Simulation summary

Q: What does DFT (PBEsol) give for MnIrCoGe (F-43m) (at 6 GPa)?
A: The lowest optical-branch frequency at the BZ center (negative for an imaginary mode) is 191.3 cm⁻¹.

Task: estimate the DFT (PBEsol) result for wurtzite GaP (P63mc) (+0.5% biaxial strain in the (11-20) plane).
Answer: lowest optical-branch frequency at the BZ center (negative for an imaginary mode) 74.50 cm⁻¹

Q: What does MACE-MPA-0 (machine-learned potential) give for Sc6Al2O (Fm-3m)?
A: The lowest optical-branch frequency at the BZ center (negative for an imaginary mode) is 73.58 cm⁻¹.

Task: estimate the Stillinger-Weber (force field) result for Cd6Zn2SSe7 (P3m1).
Answer: lowest optical-branch frequency at the BZ center (negative for an imaginary mode) 26.13 cm⁻¹